compound	symmetry	system	theory	electron work function [eV]
In$_{3}$SbTe$_{2}$(011)	Immm	outermost layer Te, subsurface In and Sb	r²SCAN+rVV10	4.86
antiperovskite IrMn$_{3}$N(110)	-	outermost layer half a layer of Mn, subsurface MnIrN	r²SCAN	3.83